Lu6CoRhNi4 (I4/mmm) / GGA-PBEsol / bulk modulus 111 GPa